Calculated properties

Within transition-state theory on r²SCAN+rVV10, the reaction O-H* + MoOF4 → O-MoOF3* + HF on amorphous MoO<sub>3</sub> with an OH density of 4.1 nm⁻², as a model of native Mo oxide (1.46 nm² cell, gas at 10 Pa) (remark: this method missed its lab check on sticking probabilities; a lower path may exist; from a constrained structure, not a true saddle; one patch of a glass that a learned potential made; other bonds change too; the product isn't quite the equation's; with estimated vibrations) is found to have a log10 of the net turnover frequency in s⁻¹ at 150 °C, neglecting competing reactions of 1.1, a log10 of the net turnover frequency in s⁻¹ at 250 °C, neglecting competing reactions of 1.5, a log10 of the net turnover frequency in s⁻¹ at 350 °C, neglecting competing reactions of 1.7 and a log10 of the net turnover frequency in s⁻¹ at 450 °C, neglecting competing reactions of 1.9.
The reaction O-H* + Hf(NMe2)4 → O-Hf(NMe2)3* + HNMe2 (Hf(NMe2)4 = tetrakis(dimethylamido)hafnium) on hydroxylated (0001) surface of wurtzite ZnO with 5.6 bridging OH groups per nm² (1.08 nm² cell, gas at 10 Pa) was studied in transition-state theory on rev-vdW-DF2//r²SCAN+rVV10 (remark: this method missed its lab check on sticking probabilities; crowded by its periodic images; includes a rearrangement of the surface; the polar slab has an unscreened field), where its log10 of the net turnover frequency in s⁻¹ at 150 °C, neglecting competing reactions equals 4.1, its log10 of the net turnover frequency in s⁻¹ at 250 °C, neglecting competing reactions equals 4.1, its log10 of the net turnover frequency in s⁻¹ at 350 °C, neglecting competing reactions equals 4.0 and its log10 of the net turnover frequency in s⁻¹ at 450 °C, neglecting competing reactions equals 4.0.
Within transition-state theory on HSE06-D3(BJ)//r²SCAN+rVV10, the reaction Si-H* + TiI4 → Si-TiI3* + HI on H-capped silicon (100)-(2×1) surface, one H on each atom of the dimers (1.18 nm² cell, gas at 10 Pa) (remark: r2SCAN+rVV10 missed its lab check on sticking probabilities; with estimated vibrations) is found to have a log10 of the net turnover frequency in s⁻¹ at 150 °C, neglecting competing reactions of -9.0, a log10 of the net turnover frequency in s⁻¹ at 250 °C, neglecting competing reactions of -7.6, a log10 of the net turnover frequency in s⁻¹ at 350 °C, neglecting competing reactions of -6.6 and a log10 of the net turnover frequency in s⁻¹ at 450 °C, neglecting competing reactions of -5.8.
Within transition-state theory on optB88-vdW//r²SCAN+rVV10, the reaction C4H10O3P* + H2 → BuPO3H2 + H* at a full inhibitor layer of butylphosphonic acid (bound by BuPO3H2 + OH* → PC4H10O3* + H2O; 3.3 per nm²) on a-HfO<sub>2</sub> (6.7 OH/nm²) (1.19 nm² cell, gas at 10 Pa) (remark: r2SCAN+rVV10 missed its lab check on layers' densities and losses; one patch of a glass that a learned potential made; the loss may only thin the layer) is found to have a log10 of the net turnover frequency in s⁻¹ at 150 °C, neglecting competing reactions of -35.1, a log10 of the net turnover frequency in s⁻¹ at 250 °C, neglecting competing reactions of -26.3, a log10 of the net turnover frequency in s⁻¹ at 350 °C, neglecting competing reactions of -20.4 and a log10 of the net turnover frequency in s⁻¹ at 450 °C, neglecting competing reactions of -16.2.
The reaction MoCl5 → MoCl4* + Cl* at a full inhibitor layer of 1-hexyne (bound by BuCCH → C6H9* + ½ H2; 5.4 per nm²) on bare W(110) surface (1.48 nm² cell, gas at 10 Pa) was studied in transition-state theory on optB88-vdW//r²SCAN+rVV10 (remark: not checked against measurements; an unconfirmed saddle; the adsorbed precursor is ionized, so this holds only at about one per cell; the product can fall back, so it assumes a further step that takes 1 s; the top may be a constrained point on the way into the layer; with estimated vibrations), where its log10 of the net turnover frequency in s⁻¹ at 250 °C, neglecting competing reactions equals -17.6, its log10 of the net turnover frequency in s⁻¹ at 400 °C, neglecting competing reactions equals -16.8 and its log10 of the net turnover frequency in s⁻¹ at 550 °C, neglecting competing reactions equals -16.2.
The reaction RuO4 → RuO4* (in which the surface's Si-N bond parts) at a full inhibitor layer of CF3COOH (bound by CF3COOH + NH2* → C2O2F3* + NH3; 3.4 per nm²), less one molecule per cell, on non-crystalline Si<sub>3</sub>N<sub>4</sub> with 4.3 surface NH<sub>2</sub> and 4.3 surface NH per square nanometer (1.16 nm² cell, gas at 10 Pa) was studied in transition-state theory on HSE06-D3(BJ)//r²SCAN+rVV10 (remark: not checked against measurements; a lower path may exist; a structure isn't fully relaxed; from a constrained structure, not a true saddle; its edge-sharing tetrahedra may be unusually reactive; one patch of a glass that a learned potential made; the final products' energy is unknown; the slab has a lower form; with estimated vibrations), where its log10 of the net turnover frequency in s⁻¹ at 150 °C, neglecting competing reactions equals -42.4, its log10 of the net turnover frequency in s⁻¹ at 250 °C, neglecting competing reactions equals -34.1 and its log10 of the net turnover frequency in s⁻¹ at 350 °C, neglecting competing reactions equals -28.5.
The reaction WF6 → WF5* + F* at a full inhibitor layer of bis(dimethylamino)dimethylsilane (bound by SiMe2(NMe2)2 + H* → SiC4H12N* + C2H7N; 2.1 per nm²), less one molecule per cell, on a-SiO<sub>2</sub> (4.1 OH/nm²) (1.45 nm² cell, gas at 10 Pa) was studied in transition-state theory on optB88-vdW//r²SCAN+rVV10 (remark: not checked against measurements; a product has no bond to the surface, and might desorb; one patch of a glass that a learned potential made; the reference layer relaxed to a lower form; the slab has a lower form; with estimated vibrations), where its log10 of the net turnover frequency in s⁻¹ at 250 °C, neglecting competing reactions equals -13.0, its log10 of the net turnover frequency in s⁻¹ at 400 °C, neglecting competing reactions equals -10.4 and its log10 of the net turnover frequency in s⁻¹ at 550 °C, neglecting competing reactions equals -8.7.
Within transition-state theory on rev-vdW-DF2//r²SCAN+rVV10, the reaction [C4H10N]* + Hf(NMe2)4 → NMe2* + [C4H10N]Hf(NMe2)3 (Hf(NMe2)4 = tetrakis(dimethylamido)hafnium) at a full inhibitor layer of butylamine (bound by BuNH2 → C4H10N* + ½ H2; 6.1 per nm²) on bare Cu(111) surface (1.48 nm² cell, gas at 10 Pa) (remark: not checked against measurements; a surface atom is drawn up, over an unknown barrier; an inhibitor lifts off the surface, over an unknown barrier; from a constrained structure, not a true saddle; includes a rearrangement of the surface; the final products' energy is unknown; the top may be a constrained point on the way into the layer; with estimated vibrations) is found to have a log10 of the net turnover frequency in s⁻¹ at 150 °C, neglecting competing reactions of -36.9, a log10 of the net turnover frequency in s⁻¹ at 250 °C, neglecting competing reactions of -30.9 and a log10 of the net turnover frequency in s⁻¹ at 350 °C, neglecting competing reactions of -26.8.
Within transition-state theory on rev-vdW-DF2//r²SCAN+rVV10, the reaction O-[C2H5]* + MoO2Cl2 → O-MoO2Cl* + [C2H5]Cl at a full inhibitor layer of iodoethane (bound by EtI + H* → C2H5* + HI; 4.5 per nm²) on a-Al<sub>2</sub>O<sub>3</sub> (7.2 OH/nm²) (1.11 nm² cell, gas at 10 Pa) (remark: not checked against measurements; from a constrained structure, not a true saddle; one patch of a glass that a learned potential made; the slab has a lower form; with estimated vibrations) is found to have a log10 of the net turnover frequency in s⁻¹ at 250 °C, neglecting competing reactions of -7.6, a log10 of the net turnover frequency in s⁻¹ at 400 °C, neglecting competing reactions of -6.2 and a log10 of the net turnover frequency in s⁻¹ at 550 °C, neglecting competing reactions of -5.2.
Within transition-state theory on rev-vdW-DF2//r²SCAN+rVV10, the reaction triazole → C2H2N3* + H* (by C-H scission; triazole = 1,2,4-triazole) on bare Ru(0001) surface (1.01 nm² cell, gas at 10 Pa) (remark: this method missed its lab check on sticking probabilities; assumes that the H is carried off) is found to have a log10 of the net turnover frequency in s⁻¹ at 150 °C, neglecting competing reactions of 4.5, a log10 of the net turnover frequency in s⁻¹ at 250 °C, neglecting competing reactions of 4.4, a log10 of the net turnover frequency in s⁻¹ at 350 °C, neglecting competing reactions of 4.4 and a log10 of the net turnover frequency in s⁻¹ at 450 °C, neglecting competing reactions of 4.4.
The reaction O-H* + Si(nPr)(OMe)3 → O-Si(nPr)(OMe)2* + MeOH (Si(nPr)(OMe)3 = trimethoxy(propyl)silane) on a-TiO<sub>2</sub> (4.1 OH/nm²) (1.46 nm² cell, gas at 10 Pa) was studied in transition-state theory on rev-vdW-DF2//r²SCAN+rVV10 (remark: this method missed its lab check on sticking probabilities; one patch of a glass that a learned potential made; the saddle covers only part of the step; the saddle may be that of another motion; with estimated vibrations), where its log10 of the net turnover frequency in s⁻¹ at 150 °C, neglecting competing reactions equals -0.4, its log10 of the net turnover frequency in s⁻¹ at 250 °C, neglecting competing reactions equals -1.4, its log10 of the net turnover frequency in s⁻¹ at 350 °C, neglecting competing reactions equals -2.1 and its log10 of the net turnover frequency in s⁻¹ at 450 °C, neglecting competing reactions equals -2.5.
The reaction [C4H9S]* + Hf(NMe2)4 → NMe2* + [C4H9S]Hf(NMe2)3 (Hf(NMe2)4 = tetrakis(dimethylamido)hafnium) at a full inhibitor layer of butanethiol (bound by BuSH → C4H9S* + ½ H2; 5.6 per nm²), less one molecule per cell, on TiN (100), bare (1.78 nm² cell, gas at 10 Pa) was studied in transition-state theory on optB88-vdW//r²SCAN+rVV10 (remark: not checked against measurements; from a constrained structure, not a true saddle; its electronic state is in doubt; the final products' energy is unknown; the reference layer relaxed to a lower form; with estimated vibrations), where its log10 of the net turnover frequency in s⁻¹ at 150 °C, neglecting competing reactions equals -39.1, its log10 of the net turnover frequency in s⁻¹ at 250 °C, neglecting competing reactions equals -33.1 and its log10 of the net turnover frequency in s⁻¹ at 350 °C, neglecting competing reactions equals -28.9.
Within transition-state theory on r²SCAN+rVV10, the reaction MoCl5 → MoCl4* + Cl* at a full inhibitor layer of p-toluidine (bound by toluidine → C7H8N* + ½ H2; 2.0 per nm²), less one molecule per cell, on bare Mo(110) (1.54 nm² cell, gas at 10 Pa) (remark: not checked against measurements; an upper limit; other bonds change too; with estimated vibrations) is found to have a log10 of the net turnover frequency in s⁻¹ at 250 °C, neglecting competing reactions of 4.1, a log10 of the net turnover frequency in s⁻¹ at 400 °C, neglecting competing reactions of 4.1 and a log10 of the net turnover frequency in s⁻¹ at 550 °C, neglecting competing reactions of 4.0.
The reaction NH2* + BuSH → SBu* + NH3 (BuSH = butanethiol) on AlN(0001) with θ(NH<sub>2</sub>) = 0.75 and θ(NH<sub>3</sub>) = 0.25 per top-layer Al atom (1.00 nm² cell, gas at 10 Pa) was studied in transition-state theory on optB88-vdW//r²SCAN+rVV10 (remark: r2SCAN+rVV10 missed its lab check on sticking probabilities; the polar slab has an unscreened field; the saddle may be that of another motion), where its log10 of the net turnover frequency in s⁻¹ at 150 °C, neglecting competing reactions equals -16.4, its log10 of the net turnover frequency in s⁻¹ at 250 °C, neglecting competing reactions equals -13.3, its log10 of the net turnover frequency in s⁻¹ at 350 °C, neglecting competing reactions equals -11.1 and its log10 of the net turnover frequency in s⁻¹ at 450 °C, neglecting competing reactions equals -9.5.
Within transition-state theory on optB88-vdW//r²SCAN+rVV10, the reaction [C2H3O2]* + MoCl5 → Cl* + [C2H3O2]MoCl4* at a full inhibitor layer of acetic acid (bound by AcOH → C2H3O2* + ½ H2; 6.8 per nm²), less one molecule per cell, on bare Co(0001) surface (1.47 nm² cell, gas at 10 Pa) (remark: not checked against measurements; from a constrained structure, not a true saddle; the adsorbed precursor is ionized, so this holds only at about one per cell; the product can fall back, so it assumes a further step that takes 1 s; the rate leaves out the wait in a deeper state, so may be far too fast; the top may be a constrained point on the way into the layer; with estimated vibrations) is found to have a log10 of the net turnover frequency in s⁻¹ at 250 °C, neglecting competing reactions of 4.0, a log10 of the net turnover frequency in s⁻¹ at 400 °C, neglecting competing reactions of 2.3 and a log10 of the net turnover frequency in s⁻¹ at 550 °C, neglecting competing reactions of -0.6.
Within transition-state theory on r²SCAN+rVV10, the reaction Ge-H* + SiHCl3 → Ge-Cl* + SiH2Cl2 on Si0.5Ge0.5(100)-(2×1), with one H on each dimer atom (1.22 nm² cell, gas at 10 Pa) (remark: this method missed its lab check on sticking probabilities; one random arrangement of the alloy) is found to have a log10 of the net turnover frequency in s⁻¹ at 150 °C, neglecting competing reactions of -13.6, a log10 of the net turnover frequency in s⁻¹ at 250 °C, neglecting competing reactions of -10.9, a log10 of the net turnover frequency in s⁻¹ at 350 °C, neglecting competing reactions of -9.1 and a log10 of the net turnover frequency in s⁻¹ at 450 °C, neglecting competing reactions of -7.7.